Neutral C in an interstitial position (C_{i}) in InBaGe in P3m1 (27-atom cell, from the pure elements) was studied in DFT (PBEsol), where its defect formation enthalpy ΔHf equals 2.70 eV.
A neutral vacancy on the Sr sublattice (VSr) in PdSrGe3 in I4mm (25-atom cell) was studied in r2SCAN meta-GGA, where its mean outward NN displacement Δr around the defect equals -0.035 Å and its largest displacement of a host atom equals 0.085 Å.
Within DFT-LDA, a P atom occupying a Se lattice site (PSe) in chalcopyrite AlAgSe2 in I-42d (1 in 16) (remark: doubtful: it includes the strain energy of another functional's geometry) is found to have a substitutional energy of 1.49 eV.
An In atom occupying a Ga lattice site (InGa) in GaAu2Mg in P6_3/mmc (1 in 8) was studied in optB86b-vdW, where its density of states N(E) averaged over approximately EF ± 0.4 eV equals 0.222 states/eV per atom.
Mn substituting for Zr in beta-ZrSi in Cmcm (1 in 12) was studied in MACE-MPA-0 (machine-learned potential), where its substitutional energy equals 2.32 eV.
TaLaN2O in P2_1/m was studied in HSE06 hybrid DFT, where its separation of the closest pair of atoms equals 1.865 Å.
A (10-10) slab of Hf6GeAs2 in P-62m (12.4 Å film) was studied in DFT (PBEsol), where its workfunction equals 3.90 eV.
Within r2SCAN+D3(BJ), a neutral vacancy on the Se sublattice (VSe) (site 2 of 6) in PtHf4Se6Te4 in P3m1 (45-atom cell) is found to have a mean outward NN displacement Δr around the defect of 0.359 Å and a largest displacement of a host atom of 0.390 Å.
Within r2SCAN meta-GGA, neutral Ta on the W site (TaW) (site 1 of 3) in W5Ta in C2/m (36-atom cell) is found to have a mean outward NN displacement Δr around the defect of 0.019 Å and a largest displacement of a host atom of 0.020 Å.
A Cu atom occupying a Cd lattice site (CuCd) in Zn2HgCdS4 in Pm (1 in 4) was studied in r2SCAN meta-GGA, where its a-axis lattice constant equals 6.779 Å, its b-axis lattice constant equals 3.959 Å, its cell length c equals 6.905 Å, its average nearest-neighbor distance at the 4-coordinate dopant site equals 2.292 Å and its ΔV_atom/V_atom equals -2.345 %.
Within HSE06 hybrid DFT, CoIr2Ru2 in R3m (remark: doubtful: it includes the strain energy of another functional's geometry) is found to have an E_form of 0.04 eV per atom.
Within PET-OMat-S (machine-learned potential), Nb2PdTe5Se in Cm (remark: doubtful: it includes the strain energy of another functional's geometry) is found to have an enthalpy of mixing ΔH_mix from the C2/m end members PdNb2Se6 and PdNb2Te6 of 6.678 meV atom⁻¹.